Calculated properties

According to r2SCAN+rVV10, fluorinated anatase TiO2(101), with 5.2 terminal F and 5.2 bridging F per nm², after adsorbing 6.9 HF per nm² (in-plane supercell area: 1.16 nm2) (remark: a rebuilt layer, which a real surface needn't reach; from a provisional projection) has a mean ICOHP of the intact back bonds to F, O before the modification (lifted surface Ti bonded to 3 F of the added atoms) of -3.51 eV and a mean ICOHP of the intact back bonds to F, O after the modification (lifted surface Ti bonded to 3 F of the added atoms) of -2.30 eV.